Calculated properties

Q: What does r²SCAN give for DyHg₃ in P6₃/mmc?
A: The reflectance (450 nm) is 59 %, the reflectance (550 nm) is 64 %, the reflectance (633 nm) is 72 % and the reflectance (650 nm) is 73 %.

Task: estimate the r²SCAN result for La₈Ga₂Al in Immm.
Answer: reflectance (450 nm) 65 %, reflectance (550 nm) 66 %, reflectance (633 nm) 66 % and reflectance (650 nm) 66 %

Task: estimate the r²SCAN result for Y₂Ni₂Ga in Immm.
Answer: reflectance (450 nm) 54 %, reflectance (550 nm) 55 %, reflectance (633 nm) 53 % and reflectance (650 nm) 54 %

Q: What does r²SCAN give for MnCuAuGa in F-43m?
A: The reflectance (450 nm) is 44 %, the reflectance (550 nm) is 44 %, the reflectance (633 nm) is 59 % and the reflectance (650 nm) is 62 %.

Task: estimate the r²SCAN result for Cu₂Au₃In in Cmmm.
Answer: reflectance (450 nm) 59 %, reflectance (550 nm) 60 %, reflectance (633 nm) 72 % and reflectance (650 nm) 77 %

Q: What does r²SCAN give for Co₃Al₄ in R-3m?
A: The reflectance (450 nm) is 41 %, the reflectance (550 nm) is 48 %, the reflectance (633 nm) is 56 % and the reflectance (650 nm) is 56 %.

Task: estimate the r²SCAN result for Sc5Zn24 in I-43m.
Answer: reflectance (450 nm) 62 %, reflectance (550 nm) 58 %, reflectance (633 nm) 60 % and reflectance (650 nm) 60 %

Q: What does r²SCAN give for TaNb2B6 in P6/mmm?
A: The reflectance (450 nm) is 65 %, the reflectance (550 nm) is 72 %, the reflectance (633 nm) is 69 % and the reflectance (650 nm) is 70 %.